Simulation summary

With DFT-PBEsol, we obtain for lattice diffusion of Ar in Ru (remark: the same calculation in r2SCAN missed its lab check) a substitutional Ar energy relative to the most stable Ar site there of 0.00 eV and a relative energy of the substitutional Ar–vacancy pair on Ru sites, referenced to the most stable Ar state there of 0.90 eV.